Calculated properties

When C7H8Br2 in P-1, No. 2 is calculated with r2SCAN+rVV10, the hole mass 34° off the bc-plane normal is 1.2 m0, the hole mass along an axis tilted 21° from [101] is 5.0 m0 and the hole effective mass at 15° from the normal to the ac plane is 15 m0. We ran r2SCAN on EuAsO2Cl in P21/m and found that its m_h* along b is 27 m0. We ran r2SCAN+rVV10 on Rb2BaSrCl6 in P21/c and found that its m_h* (⊥ ab plane) is 3.5 m0, its m_h* along b is 17 m0 and its m*_h,a is 20 m0. When C2HO2Cl3 in P21/c, No. 14 is calculated with r2SCAN+rVV10, the valence-band hole effective mass at an angle of 16° to the reciprocal axis c* is 7.2 m0, the m_h* along b is 10 m0 and the valence-band hole effective mass at an angle of 16° to a is 17 m0. When C14H14Cl2Sn in C2/c is calculated with r2SCAN+rVV10, the hole effective mass along [101] is 0.94 m0 and the m_h* along b is 0.99 m0. When thallium scandium chromium oxide (TlScCr2O8) in P-3m1, No. 164 is calculated with r2SCAN, the in-plane (ab) hole effective mass is 2.0 m0 and the hole mass parallel to the c-axis is 27 m0. When AuOCl in R-3 is calculated with r2SCAN, the in-plane (ab) hole effective mass is 8.9 m0 and the hole mass parallel to the c-axis is 7.4 m0. We ran r2SCAN on zirconium cobalt rhodium arsenide (Zr2CoRhAs2) in Pm, No. 6 and found that its m_h* along b is 0.55 m0, its valence-band hole effective mass at an angle of 4° to a is 0.69 m0 and its valence-band hole effective mass at an angle of 4° to the reciprocal axis c* is 4.3 m0. We ran r2SCAN on Bi2GaTaO7 in Imma and found that its m*_h,a is 3.9 m0, its hole mass parallel to the c-axis is 4.2 m0 and its m_h* along b is 5.5 m0. When indium bromide (InBr) in I41/amd, No. 141 is calculated with r2SCAN+rVV10, the in-plane (ab) hole effective mass is 0.26 m0 and the hole mass parallel to the c-axis is 16 m0. We ran r2SCAN+rVV10 on cesium copper sulfide (Cs4Cu6S5) in P31m, No. 157 and found that its in-plane (ab) hole effective mass is 2.5 m0 and its hole mass parallel to the c-axis is 7.7 m0. When lithium cobalt platinum sulfide (LiCoPtS4) in Imma, No. 74 is calculated with r2SCAN, the m*_h,a is 2.6 m0, the m_h* along b is 2.8 m0 and the hole mass parallel to the c-axis is 3.9 m0. We ran r2SCAN on Na2MoO2F4 in P21/c and found that its valence-band hole effective mass at an angle of 10° to a is 8.6 m0, its m_h* along b is 12 m0 and its valence-band hole effective mass at an angle of 10° to the reciprocal axis c* is 21 m0. We ran r2SCAN+rVV10 on Cs2TlAg3Cl6 in P4/mmm and found that its in-plane (ab) hole effective mass is 0.47 m0. We ran r2SCAN on Bi3O7P in C2/m, No. 12 and found that its m_h* along b is 2.3 m0, its valence-band hole effective mass at an angle of 5° to a is 4.3 m0 and its valence-band hole effective mass at an angle of 5° to the reciprocal axis c* is 27 m0. We ran r2SCAN+rVV10 on yttrium silver bromide (YAgBr4) in C2/m, No. 12 and found that its m_h* along b is 0.58 m0, its hole mass along an axis tilted 4° from [10−1] is 2.0 m0 and its valence-band hole effective mass at an angle of 23° to the reciprocal axis c* is 5.0 m0. When Bi3B6O14 in P1 is calculated with r2SCAN, the hole mass 4° off the bc-plane normal is 1.3 m0, the hole effective mass at 15° from the normal to the ac plane is 3.2 m0 and the m_h* (16° from c) is 9.6 m0. When TlLaI in R-3m is calculated with r2SCAN+rVV10, the in-plane (ab) hole effective mass is 0.56 m0 and the hole mass parallel to the c-axis is 4.0 m0. When potassium niobium molybdenum oxide (KNbMoO6) in P3, No. 143 is calculated with r2SCAN, the in-plane (ab) hole effective mass is 7.6 m0 and the hole mass parallel to the c-axis is 21 m0. We ran r2SCAN+rVV10 on Ba2Cu2ThTe5 in C2/m and found that its m_h* along b is 0.60 m0, its valence-band hole effective mass at an angle of 11° to a is 0.82 m0 and its valence-band hole effective mass at an angle of 11° to the reciprocal axis c* is 1.4 m0. We ran r2SCAN+rVV10 on ZrTl2SeS2 in P21/m, No. 11 and found that its hole mass along an axis tilted 20° from [10−1] is 0.18 m0, its m_h* along b is 0.98 m0 and its hole mass along an axis tilted 3° from [101] is 1.0 m0. When NaYb2F7 in Cmm2 is calculated with r2SCAN, the hole mass parallel to the c-axis is 5.8 m0. We ran r2SCAN on AgIn(SO4)2 in C2/m and found that its hole mass along an axis tilted 13° from [101] is 4.6 m0, its m_h* along b is 4.9 m0 and its hole mass along an axis tilted 19° from [10−1] is 33 m0. We ran r2SCAN on strontium platinum oxide (Sr2PtO4) in Cmce, No. 64 and found that its hole mass parallel to the c-axis is 1.1 m0 and its m*_h,a is 1.5 m0. We ran r2SCAN on YS3H3 in P63/m, No. 176 and found that its in-plane (ab) hole effective mass is 1.4 m0 and its hole mass parallel to the c-axis is 0.48 m0. We ran r2SCAN on calcium titanium oxide (CaTi4O9) in P4/n, No. 85 and found that its in-plane (ab) hole effective mass is 3.2 m0 and its hole mass parallel to the c-axis is 28 m0. When thallium lead manganese oxide (Tl2PbMnO6) in R3, No. 146 is calculated with r2SCAN, the in-plane (ab) hole effective mass is 1.7 m0 and the hole mass parallel to the c-axis is 1.6 m0. We ran r2SCAN on BiOF in R-3m, No. 166 and found that its in-plane (ab) hole effective mass is 1.9 m0 and its hole mass parallel to the c-axis is 2.6 m0. We ran r2SCAN+rVV10 on roubaultite (Cu2U3O8(CO3)2(OH)2·4H2O) and found that its hole mass along an axis tilted 2° from [1−1−1] is 4.9 m0 and its hole mass along an axis tilted 28° from [111] is 12 m0. We ran r2SCAN on AmO3H3 in P63/m, No. 176 and found that its hole mass parallel to the c-axis is 11 m0. We ran r2SCAN+rVV10 on cesium copper chloride (CsCuCl2) in R-3m, No. 166 and found that its in-plane (ab) hole effective mass is 26 m0 and its hole mass parallel to the c-axis is 6.8 m0. When Na3Sc2TiS6 in C2/m is calculated with r2SCAN, the m_h* along b is 27 m0, the valence-band hole effective mass at an angle of 3° to the reciprocal axis c* is 31 m0 and the valence-band hole effective mass at an angle of 3° to a is 35 m0.